Crystal  Symmetry  Method  Result
CeZnAsN  R-3m  r²SCAN shifted to the HSE06 gap  refractive index in the long-wavelength limit 3.83; ε_inf 14.7; n at 589 nm 4.25; long-wavelength refractive-index anisotropy 0.334; birefringence (λ = 589 nm) 0.642; direct optical absorption onset E_onset at 1 μm⁻¹ 1.14 eV
MgS4Zn3  Pm  r²SCAN shifted to the HSE06 gap  refractive index in the long-wavelength limit 2.20; ε_inf 4.83; n at 589 nm 2.28; long-wavelength refractive-index anisotropy 0.012; birefringence (λ = 589 nm) 0.013; Abbe number Vd 21
Br4MnSr  Cccm  r²SCAN+U+rVV10 shifted to the HSE06 gap  refractive index in the long-wavelength limit 1.76; ε_inf 3.11; n at 589 nm 1.80; long-wavelength refractive-index anisotropy 0.011; birefringence (λ = 589 nm) 0.013; Abbe number Vd 32
CsGaMo2O8  P-3m1  r²SCAN shifted to the HSE06 gap  refractive index in the long-wavelength limit 1.81; ε_inf 3.28; n at 589 nm 1.85; long-wavelength refractive-index anisotropy 0.024; birefringence (λ = 589 nm) 0.025; Abbe number Vd 32
C19H38O7  P1  r²SCAN+rVV10 shifted to the HSE06 gap  refractive index in the long-wavelength limit 1.61; ε_inf 2.59; n at 589 nm 1.62; long-wavelength refractive-index anisotropy 0.010; birefringence (λ = 589 nm) 0.010; Abbe number Vd 73
C9H6FeO8  P-1  r²SCAN+rVV10 shifted to the HSE06 gap  refractive index in the long-wavelength limit 1.74; ε_inf 3.03; n at 589 nm 1.78; long-wavelength refractive-index anisotropy 0.114; birefringence (λ = 589 nm) 0.126; Abbe number Vd 26
BaO3PdSr  C2/m  r²SCAN shifted to the HSE06 gap  refractive index in the long-wavelength limit 2.19; ε_inf 4.78; n at 589 nm 2.29; long-wavelength refractive-index anisotropy 0.215; birefringence (λ = 589 nm) 0.278; direct optical absorption onset E_onset at 1 μm⁻¹ 3.35 eV
Ag4Cl3F  Pmmn  r²SCAN shifted to the HSE06 gap  refractive index in the long-wavelength limit 2.00; ε_inf 4.00; n at 589 nm 2.07; long-wavelength refractive-index anisotropy 0.030; birefringence (λ = 589 nm) 0.034; direct optical absorption onset E_onset at 1 μm⁻¹ 3.42 eV
RbLa2AgS4  Cmcm  r²SCAN+rVV10 shifted to the HSE06 gap  refractive index in the long-wavelength limit 2.32; ε_inf 5.38; n at 589 nm 2.46; long-wavelength refractive-index anisotropy 0.077; birefringence (λ = 589 nm) 0.096; direct optical absorption onset E_onset at 1 μm⁻¹ 3.36 eV
C14H30N8O4Pt  P-1  r²SCAN+rVV10 shifted to the HSE06 gap  refractive index in the long-wavelength limit 1.79; ε_inf 3.21; n at 589 nm 1.85; long-wavelength refractive-index anisotropy 0.407; birefringence (λ = 589 nm) 0.510; Abbe number Vd 15
BaLi2S2  I4/mmm  r²SCAN shifted to the HSE06 gap  refractive index in the long-wavelength limit 2.14; ε_inf 4.56; n at 589 nm 2.22; long-wavelength refractive-index anisotropy 0.005; birefringence (λ = 589 nm) 0.010; Abbe number Vd 18
Be2Cl8NpRb  R-3  r²SCAN+rVV10 shifted to the HSE06 gap  refractive index in the long-wavelength limit 1.71; ε_inf 2.91; n at 589 nm 1.73; long-wavelength refractive-index anisotropy 0.022; birefringence (λ = 589 nm) 0.026; Abbe number Vd 48
K2AuAsS4  P21/m  r²SCAN+rVV10 shifted to the HSE06 gap  refractive index in the long-wavelength limit 2.22; ε_inf 4.91; n at 589 nm 2.44; long-wavelength refractive-index anisotropy 0.180; birefringence (λ = 589 nm) 0.504; direct optical absorption onset E_onset at 1 μm⁻¹ 2.11 eV
Cl6Cs3Mn  I4/mmm  r²SCAN+U+rVV10 shifted to the HSE06 gap  refractive index in the long-wavelength limit 1.72; ε_inf 2.96; n at 589 nm 1.79; long-wavelength refractive-index anisotropy 0.137; birefringence (λ = 589 nm) 0.200; direct optical absorption onset E_onset at 1 μm⁻¹ 3.10 eV
N8PuSr4Th3  R-3m  r²SCAN shifted to the HSE06 gap  refractive index in the long-wavelength limit 2.63; ε_inf 6.92; n at 589 nm 2.83; long-wavelength refractive-index anisotropy 0.246; birefringence (λ = 589 nm) 0.261; direct optical absorption onset E_onset at 1 μm⁻¹ 1.43 eV
Br4I2PdRb2  I4/mmm  r²SCAN+rVV10 shifted to the HSE06 gap  refractive index in the long-wavelength limit 2.98; ε_inf 8.90; long-wavelength refractive-index anisotropy 1.729; birefringence (λ = 589 nm) 1.088; direct optical absorption onset E_onset at 1 μm⁻¹ 1.48 eV; theoretical absorption onset relative to the band gap 0.42 eV